Compound, Case, Functional, Remark, Result
amorphous In-Ga oxide (In:Ga = 1:2), "O vacancy (charge +1; the missing O was bonded to 4 In; nearest metals In at 2.2 Å, In at 2.3 Å, In at 2.3 Å, Ga at 3.3 Å and Ga at 3.6 Å)", r2SCAN, not checked against measurements; a learned potential made the glass; it may ionize in a larger cell; this form is never the stable one in HSE06, "square root of the second central moment of the full EPR spectrum due to In, Ga and H hyperfine interactions 293.0 mT; standard deviation of the full EPR spectrum due to In, Ga and H hyperfine splittings excluding the largest-contributing nucleus 136.0 mT; participation ratio (PR) of the spin density as a fraction of a roughly 180-atom cell 0.071"
"OH-terminated m-HfO2(-111) (terminal OH: 2.3 nm⁻², bridging OH: 2.3 nm⁻²)", "Al atom (bonded to 3 C, and to O of the surface) of intact adsorbed AlEt3, coverage = 0.76/nm2", r2SCAN+rVV10, a bond of the surface opens, Al-C bond length (min) 1.98 angstrom; max. Al-C bond distance 2.09 angstrom; length of the Al-O bond to the substrate 1.83 angstrom; vertical offset Δz from the highest non-H atom of the pre-adsorption surface 0.9 angstrom